Calculated properties

Within r²SCAN, tetragonal SnCr2O6 [P42/mnm, tetragonal] is found to have a rigidity modulus of 110 GPa and a tensile modulus of 286 GPa.

UHf3C4 [R-3m] was studied in r²SCAN, where its rigidity modulus equals 152 GPa and its tensile modulus equals 373 GPa.

Within r²SCAN, RbScO2 [Pna21] is found to have a rigidity modulus of 19 GPa and a tensile modulus of 50 GPa.

Within r²SCAN, cubic Ga7Ir8Ru8Ti8Si [F-43m, cubic] is found to have a rigidity modulus of 107 GPa and a tensile modulus of 281 GPa.

Within r2SCAN+rVV10, monoclinic Bi30GdLaO16Se32 [Pm, monoclinic] is found to have a rigidity modulus of 25 GPa and a tensile modulus of 67 GPa.

Within r2SCAN+rVV10, GeSi8C9 [P31m] is found to have a rigidity modulus of 197 GPa and a tensile modulus of 457 GPa.

Within r2SCAN+U, La15AgCu16O48 [Cm] is found to have a rigidity modulus of 74 GPa and a tensile modulus of 191 GPa.

GdMg3Be(BF4)7F4 [P1] was studied in r2SCAN+rVV10, where its rigidity modulus equals 26 GPa and its tensile modulus equals 63 GPa.